Calculated properties

Compound & Space group & Method & Result \\
\hline
WMo3SeTe7 & P3m1 & rev-vdW-DF2 & formation energy -0.2 eV/atom \\
Ta5Al2C3 & R-3m & GGA-PBEsol & calculated band gap 0.0 eV \\